Simulation summary

Calculations on monoclinic Pb4STeSe2 (space group P21/m, #11) with HSE12 (remark: doubtful: it includes the strain energy of another functional's geometry) yield a mixing energy relative to Pb4SSe3 and Pb4STe3 in the R-3m structure of 7.954 meV/atom.